When a tungsten interstitial (W_i) in zinc-blende gallium(III) arsenide (neutral, 1e20 defects/cm³) is calculated with HSE06 (partly with r²SCAN force constants) + T-matrix and Boltzmann transport (remark: the same calculation in r2SCAN missed its lab check; from a small supercell, whose images affect the defect strongly), the lattice thermal conductivity at 300 K (with only the defect's force-constant change, as if it had no mass) is 23.1 W/(m K).
When Y-doped tetragonal ZrO2 (P42/nmc, 12.5% cation substitution, 3.12% of O sites vacant for charge compensation) with dopants sequentially filling adjacent cation planes perpendicular to the b axis of the polar phase (stress-free, Zr28Y4O62 cell) is calculated with r²SCAN+rVV10, the volume per cation site is 33.98 Å³.
We ran PBEsol + Landauer transport on the planar fault with fault vector ≈ [0.7 -0.7 0.5] obtained by relaxing the 1/2[1 -1 1](1 1 0) APB in CsCl-type NiAl (remark: the same calculation in r2SCAN missed its lab check on pure metals' clean boundaries; it slid to another displacement vector as it relaxed) and found that its specific resistance is 0.344 fΩ m², its mean electron reflection probability is 26.2 % and its Landauer conductance per area is 0.7620 ×10¹⁵ S/m².
When the transition state for C diffusion into W(110) (1.8 C atoms/nm², between its most stable site up to 2.15 Å deep and that 2.15 to 4.3 Å deep) is calculated with rev-vdW-DF2, the vibrational frequency of C in the fixed host (lower of two modes across the path) is 716 cm⁻¹ and the vibrational frequency of C in the fixed host (higher of two modes across the path) is 730 cm⁻¹.
We ran optB88-vdW//rev-vdW-DF2 on F transfer from Al(CH3CH(CH2)CH3)2F* to the Al/Co-terminated CoAl(110) surface to give Al(CH3CH(CH2)CH3)2* and F* (remark: the same calculation in rev-vdW-DF2 missed its lab check; only an estimate, as no saddle converged) and found that its activation barrier from the adsorbed reactant is 0.74 eV and its energy of the transition state relative to the gas-phase reactant is -1.36 eV.
When the reaction Cl(g) → Cl(surface) on initially unpassivated aluminum (100) surface with chlorine adsorbed to an areal density of 18.9 atoms/nm² (1.27 nm² cell) is calculated with rev-vdW-DF2//r²SCAN+rVV10 (remark: r2SCAN+rVV10 missed its lab check; a rebuilt layer, which a real surface needn't reach), the mean reaction energy (from zero up to this coverage) is -3.52 eV.
We ran r2SCAN meta-GGA on an In atom (neighbours O at 2.08, 2.10, 2.20, 2.21, 2.24 and 2.35 Å; nearest metal In at 3.15 Å; 4.95 Å from the defect) at an O vacancy (charge +1; the missing O was bonded to 3 Ga; nearest metals Ga at 1.9 Å, Ga at 2.2 Å, Ga at 2.2 Å, Ga at 3.3 Å and In at 3.3 Å) in amorphous indium-gallium oxide (1:1 In:Ga) (remark: a learned potential made the glass; it may ionize in a larger cell; this form is never the stable one in HSE06) and found that its net s spin on the atom (in its PAW sphere) is 0.005 electrons, its net p spin on the atom (in its PAW sphere) is 0.002 electrons and its net d spin on the atom (in its PAW sphere) is 0.001 electrons.
When a Ga atom (bonded to 4 O; 3.85 Å from the defect) at an O vacancy holding one H (charge -1; as H on metal; the missing O was bonded to 1 In, 1 Ga and 1 Zn; nearest metals In at 2.2 Å, In at 2.6 Å, Ga at 3.3 Å, Zn at 3.6 Å and Ga at 3.8 Å) in amorphous InGaZnO_x (In/Ga/Zn molar ratio 2/1/1) is calculated with HSE06 on r²SCAN geometries (remark: such values missed their lab check; a learned potential made the glass; it may ionize in a larger cell; metals trap two of the electrons, and in HSE06 such forms are almost never as stable as charge +1; includes a lasting rearrangement of the glass), the quadrupole coupling C_Q of ⁷¹Ga is 10.5 MHz.
When a Hf atom (bonded to 4 F, and to 2 O of the surface) of intact adsorbed HfF4 on hydroxylated m-HfO2(-111) slab with 2.3 singly coordinated and 2.3 bridge-bonded OH groups per nm² of surface (coverage 0.76 per nm²) is calculated with PBEsol ΔSCF on r²SCAN+rVV10 geometries (remark: its lab check passed, but had no case like this; its calibration, in a metal, may not carry over; less sure for a transition metal in a compound), the core-level Hf 4f7/2 binding energy (from the vacuum level of the adsorbate-free surface, calibrated to one measured line) is 21.91 eV.
When the reaction 1/2 Cl2(g) → Cl(surface) on Cl/AlN(10-10) with 13.0 Cl atoms nm⁻² adsorbed on the originally clean surface (0.93 nm² cell) is calculated with r²SCAN+rVV10 (remark: not checked against measurements; a rebuilt layer, which a real surface needn't reach), the mean reaction energy (from zero up to this coverage) is -1.30 eV and the mean reaction energy (from 8.6 per nm² up to this coverage) is -0.57 eV.
We ran rev-vdW-DF2 on the conversion of adsorbed Ir(CH2CHCH2)3 and adsorbed oxygen into adsorbed Ir(CH2CHCH2)2(CH2CHCH) and adsorbed OH on Ir(211) and found that its C-H distance in the transition state (breaking bond) is 1.43 Å, its H-O distance in the transition state (forming bond) is 1.23 Å, its magnitude of the transition state's imaginary frequency (rigid slab) is 1574 cm-1, its net Bader charge on the adsorbate in the transition state is -0.79 e and its zero-point correction to the forward barrier is -0.08 eV.
When SrTiO3 (perovskite, 4 f.u. cell, 1 Zr in place of Ti) ((110) film at -2% biaxial strain, space group P1, pseudocubic axes a ≤ b) is calculated with GGA-PBEsol (remark: not checked against measurements; for one orientation of the dopants; the cell is polar, so this may be a frozen ferroelectric's response; omits the quantum motion that keeps real SrTiO3 non-polar; includes local shifts around the defects), the ionic polarization from formal charges is 10.4 μC/cm².
We ran PBEsol ΔSCF on r²SCAN geometries on an Al atom (bonded to 6 O at 1.82 to 2.19 Å; 3.3 Å into the amorphous Al2O3 from the electrode's outer plane) in a stack of a-Al2O3 with W(110) top and bottom electrodes (remark: atoms' shifts narrowly missed their lab check; one small model of the interface; the stack has a lower, rebuilt form; the shift's zero is unsure by a few tenths of an eV; the frozen core made Al's shifts 12% off in test molecules) and found that its core-level Al 2p binding-energy shift (relative to the mean line 3 to 5.5 Å from the metal in the amorphous Al2O3) is -0.08 eV, its initial-state part of the Al 2p shift (relative to the mean line 3 to 5.5 Å from the metal in the amorphous Al2O3) is -0.01 eV and its final-state (screening) part of the Al 2p shift (relative to the mean line 3 to 5.5 Å from the metal in the amorphous Al2O3) is -0.07 eV.
We ran ωB97M-V/SMD//B3LYP-D4 on the Si(OH)3-NHSiH3 + H3O⁺ acid hydrolysis reaction in water (Si–N cleavage, silicon nitride cluster model) (3 further explicit waters, etchant at 1 mol/L, associative path) (remark: this method missed its lab check) and found that its Gibbs energy of the reactant complex relative to the separated reactants (25 °C) is 26.3 kJ/mol, its Gibbs energy of the first transition state relative to the separated reactants (Si-O forms, 25 °C) is 36.0 kJ/mol, its Gibbs energy of the first intermediate relative to the separated reactants (adduct, 25 °C) is 21.7 kJ/mol, its Gibbs energy of the second intermediate relative to the separated reactants (adduct, 25 °C) is 37.2 kJ/mol, its Gibbs energy of the third transition state relative to the separated reactants (Si-N breaks, 25 °C) is 42.5 kJ/mol and its Gibbs energy of the product complex relative to the separated reactants (25 °C) is -28.2 kJ/mol.
When Ga on Si's site next to interstitial H in α-quartz SiO2 in P3221 (net spin 1 μB at charge -1 and 0 μB at charge -2, in a metastable form at charge -2) is calculated with r2SCAN meta-GGA (remark: it has rearranged away from the named sites; one charge is never the lowest (negative U); the pair isn't bound at some charges), the mass-weighted displacement ΔQ between the charge states (-1/-2) is 7.84 amu^½ Å and the largest displacement of an atom between the charge states (-1/-2) is 0.57 Å.
When the gas-phase dissociation VOF → VO + F is calculated with CCSD(T)//ωB97X-D3(BJ) (remark: not checked against measurements; some of this molecule's thresholds have a large triples correction), the bond dissociation energy at 0 K is 5.74 eV.
We ran r²SCAN-D4//ωB97X-D3(BJ) on gaseous N2H4 (name: hydrazine) and found that its adiabatic ionization energy is 7.67 eV.
We ran optB88-vdW//rev-vdW-DF2 on the conversion of adsorbed CH3N(CH2)CH3 and adsorbed oxygen into adsorbed CH3N(CH)CH3 and adsorbed OH on Ru(0001) (remark: the same calculation in rev-vdW-DF2 missed its lab check) and found that its activation barrier from the separately adsorbed reactants is 1.52 eV.
We ran PBE0-D3(BJ)//ωB97X-D3(BJ) on the gas-phase ion-pair formation e⁻ + B(allyl)Cl2 → BCl2⁻ + allyl⁺ + e⁻ (remark: not checked against measurements) and found that its thermochemical threshold energy at 0 K is 10.66 eV.
When Pd3Bi2S2 in I213 (r2SCAN structure) is calculated with r²SCAN + spin-orbit coupling + Boltzmann transport with a constant mean free path (remark: the same calculation in r2SCAN missed its lab check), the ordinary weak-field Hall coefficient at 295 K (negative if electron-like) is 0.022 ×10⁻¹⁰ m³/C.
We ran r2SCAN meta-GGA on the beryllium-oxygen pair (Be_Si–O_i) in 4H-silicon carbide (4H polytype, charge -2, Cs symmetry, local vibrational mode: the 4th highest of 5, mostly of atoms other than the defect's O and Be, in a phonon gap) and found that its share of the mode's kinetic energy (on a C 1.87 Å from the defect's Be, the highest in share of 3 such) is 0.48, its share of the mode's kinetic energy (on a C 1.87 Å from the defect's Be, the 2nd highest in share of 3 such) is 0.09, its share of the mode's kinetic energy (on the defect's Be) is 0.07, its share of the mode's kinetic energy (on a C 1.87 Å from the defect's Be, the 3rd highest in share of 3 such) is 0.05 and its share of the mode's kinetic energy (on a C 1.42 Å from the defect's O) is 0.03.
We ran r²SCAN with HSE06 band edges on a substitutional gadolinium impurity at the silicon site (GdSi) in zinc-blende Ge0.5Si0.5 (remark: this method missed its lab check) and found that its highest stable charge is 1 e and its lowest stable charge is -1 e.
We ran LAK on r²SCAN geometries on an O atom (neighbours Ga at 1.86 Å (which has 4 O), Ga at 1.87 Å (4 O), Ga at 1.88 Å (3 O); 3.61 Å from the defect) at an O vacancy holding one H (charge 0; as H on metal; the missing O was bonded to 1 In, 1 Ga and 1 Zn; nearest metals In at 1.9 Å, Zn at 2.1 Å, Ga at 2.3 Å, In at 3.3 Å and In at 3.4 Å) in amorphous In-Ga-Zn oxide (In:Ga:Zn = 2:3:1) (remark: a learned potential made the glass; it may ionize in a larger cell; this form is never the stable one in HSE06) and found that its net s spin on the atom (in its PAW sphere) is 0.006 electrons and its net p spin on the atom (in its PAW sphere) is 0.040 electrons.
When an isolated neutral Ar–Kr atom pair (lowest electronic state found, relative to the separate atoms) is calculated with scalar-relativistic ωB97M-V (remark: the same calculation in r2SCAN missed its lab check on noble gases' repulsion below 80 eV), the interaction energy (3 Å apart) is 0.168 eV, the interaction energy (3.25 Å apart) is 0.048 eV and the interaction energy (3.5 Å apart) is 0.004 eV.